Formula	System	Functional	Remark	Result
amorphous Si₃N₄ with areal densities of 4.3 × 10¹⁴ NH₂/cm² and 4.3 × 10¹⁴ NH/cm²	surface N atom (bonded to 3 Si; 3.7 Å below the adsorbate-free surface's top heavy atom) beside intact adsorbed Hf(NMe2)4, coverage 0.86 per nm²	r2SCAN ΔSCF on r2SCAN+rVV10 geometries	its lab check passed, but had no case like this; one small patch, and a learned potential made the glass; the surface is metastable, as it has a lower form; a bond of the surface opens	N 1s core ionization energy (relative to the vacuum level of the surface with no adsorbate, calibrated using one experimental peak) 401.22 eV; N 1s binding energy shift relative to the substrate peak 0.20 eV; initial-state part of BE(N 1s) − BE(substrate N 1s) 0.44 eV; N 1s XPS shift due to final-state effects, measured from the substrate's own peak -0.24 eV
(101) surface of α-cristobalite SiO₂ with a single-silanol density of 4.9 nm⁻²	N atom (in C8H24N4Ta; bonded to 2 C and Ta; accepting an H bond from O; one of 4 alike) of the adsorbed product of the step O-H* + Ta(NMe2)5 → O-Ta(NMe2)4* + HNMe2, coverage 0.61 per nm²	PBEsol ΔSCF on r2SCAN+rVV10 geometries	its lab check passed, but had no case like this; the product may have lower forms	N 1s core ionization energy (relative to the vacuum level of the surface with no adsorbate, calibrated using one experimental peak) 403.70 eV